Calculated properties

## Hf3SeS5 in R3
rev-vdW-DF2 results
hole mass (harmonic mean over directions): 0.729 m_e

## In2Mg2IBr3Cl2 in Fmmm
r²SCAN results
hole mass (harmonic mean over directions): 0.537 m_e
highest zone-centre vibration of the computed cell: 325.6 cm⁻¹

## rubidium silver hafnium sulfide Rb2Ag2HfS4 in C222
r²SCAN results
hole mass (harmonic mean over directions): 0.879 m_e

## lithium barium calcium phosphide Li2BaCaP2 in P-3m1
r²SCAN results
hole mass (harmonic mean over directions): 0.277 m_e